{"formula": "gas-phase dissociation Ru(CO)4(NMe3)⁻ (in loosely held pieces) → Ru(CO)3(NMe3)⁻ + CO", "xc": "ωB97M-V//ωB97X-D3(BJ)", "remark": "not checked against measurements", "E_diss at 0 K [eV]": 1.41}
{"formula": "reaction CH2FI⁺(g) → CH2I(g) + F⁺(g)", "xc": "ωB97M-V//ωB97X-D3(BJ)", "remark": "not checked against measurements", "E_diss at 0 K [eV]": 12.42}
{"formula": "gas-phase dissociation HfMe3⁺ → HfMe2⁺ + CH3", "xc": "ωB97M-V//ωB97X-D3(BJ)", "remark": "not checked against measurements", "E_diss at 0 K [eV]": 3.32}
{"formula": "reaction SiCl2(OH2)⁺(g) → SiCl2(g) + H2O⁺(g)", "xc": "ωB97M-V//ωB97X-D3(BJ)", "remark": "not checked against measurements", "E_diss at 0 K [eV]": 4.68}
{"formula": "gas-phase dissociation YH(OMe)2⁻ → YH(OMe) + OCH3⁻", "xc": "ωB97M-V//ωB97X-D3(BJ)", "remark": "not checked against measurements", "E_diss at 0 K [eV]": 3.90}
{"formula": "the gas-phase dissociation TaCl4(OPh)⁺ → TaCl4 + OPh⁺", "xc": "ωB97M-V//ωB97X-D3(BJ)", "remark": "not checked against measurements", "E_diss at 0 K [eV]": 3.36}
{"formula": "gas-phase dissociation SbH2(OEt)⁻ → SbH2⁻ + OEt", "xc": "ωB97M-V//ωB97X-D3(BJ)", "remark": "not checked against measurements; a structure keeps a stray imaginary mode", "E_diss at 0 K [eV]": 1.39}
{"formula": "TaOBr2⁺ → TaBr2⁺ + O (gas phase)", "xc": "ωB97M-V//ωB97X-D3(BJ)", "remark": "not checked against measurements", "E_diss at 0 K [eV]": 7.08}
{"formula": "the gas-phase dissociation FeCl2(CO)⁻ → FeCl(CO)⁻ + Cl", "xc": "ωB97M-V//ωB97X-D3(BJ)", "remark": "not checked against measurements; spin-contaminated", "E_diss at 0 K [eV]": 4.57}
{"formula": "gas-phase dissociation Ni(CO)3(py)⁺ → Ni(CO)3 + pyridine⁺", "case": "py: pyridine", "xc": "ωB97M-V//ωB97X-D3(BJ)", "remark": "not checked against measurements; the double hybrid and the other functionals disagree", "E_diss at 0 K [eV]": 3.36}
{"formula": "the gas-phase dissociation Al(CF3)Cl2⁺ → AlCl2⁺ + CF3", "xc": "ωB97M-V//ωB97X-D3(BJ)", "remark": "not checked against measurements", "E_diss at 0 K [eV]": 0.56}
{"formula": "RuOI⁺ → RuO⁺ + I (gas phase)", "xc": "ωB97M-V//ωB97X-D3(BJ)", "remark": "not checked against measurements; includes a large, rough spin-orbit shift; a ground state's spin is unsure; spin-contaminated", "E_diss at 0 K [eV]": 1.87}